Calculated properties

[r2SCAN meta-GGA] SrAuGe in P63/mmc: number of 5d electrons per gold atom in filled states = 9.7, mean energy of the filled gold 5d states measured from the Fermi level = -4.78 eV, number of 4s electrons per germanium atom in filled states = 1.7, mean energy of the filled germanium 4s states measured from the Fermi level = -8.25 eV, number of 4p electrons per germanium atom in filled states = 3.6, mean energy of the filled germanium 4p states measured from the Fermi level = -2.12 eV
[r²SCAN+rVV10] Pb2BiInS5 in Cmc21: number of 5s electrons per indium atom in filled states = 1.0, occupied In 5s band center relative to the valence band maximum = -6.56 eV, number of 5p electrons per indium atom in filled states = 1.6, number of 3p electrons per sulfur atom in filled states = 4.7, occupied S 3p band center relative to the valence band maximum = -2.27 eV
[r2SCAN meta-GGA] ZrNb3Mn8 in Cm: number of 4d electrons per zirconium atom in filled states = 3.2, mean energy of the filled zirconium 4d states measured from the Fermi level = -2.00 eV, number of 4d electrons per niobium atom in filled states = 4.4, mean energy of the filled niobium 4d states measured from the Fermi level = -1.87 eV, number of 3d electrons per manganese atom in filled states = 5.7, mean energy of the filled manganese 3d states measured from the Fermi level = -2.81 eV
[r2SCAN meta-GGA] Ta2Ir2SnSi in Pm: number of 5p electrons per tin atom in filled states = 3.0, occupied Sn 5p band center relative to the valence band maximum = -3.12 eV, number of 3p electrons per silicon atom in filled states = 3.0, occupied Si 3p band center relative to the valence band maximum = -3.18 eV
[r²SCAN+rVV10] FrCuUS3 in Cmcm: number of 3d electrons per copper atom in filled states = 9.7, mean energy of the filled copper 3d states measured from the Fermi level = -2.89 eV, number of 6d electrons per uranium atom in filled states = 2.5, number of 5f electrons per uranium atom in filled states = 2.9, mean energy of the filled uranium 5f states measured from the Fermi level = -1.23 eV, number of 3p electrons per sulfur atom in filled states = 4.7
[r²SCAN+U] CsMo3O9 in C2/m: number of 5p electrons per cesium atom in filled states = 6.0, occupied Cs 5p band center relative to the valence band maximum = -7.35 eV, number of 4d electrons per molybdenum atom in filled states = 3.4, occupied Mo 4d band center relative to the valence band maximum = -5.42 eV, number of 2p electrons per oxygen atom in filled states = 4.7, occupied O 2p band center relative to the valence band maximum = -4.06 eV
[r2SCAN meta-GGA] Y3Ni2Ge3 in Cmcm: number of 4p electrons per germanium atom in filled states = 3.1, mean energy of the filled germanium 4p states measured from the Fermi level = -2.82 eV
[r2SCAN meta-GGA] YPt2GaSi in P4/nmm: number of 4d electrons per yttrium atom in filled states = 2.0, mean energy of the filled yttrium 4d states measured from the Fermi level = -2.84 eV, number of 5d electrons per platinum atom in filled states = 9.0, mean energy of the filled platinum 5d states measured from the Fermi level = -4.19 eV, number of 4s electrons per gallium atom in filled states = 1.1, mean energy of the filled gallium 4s states measured from the Fermi level = -7.03 eV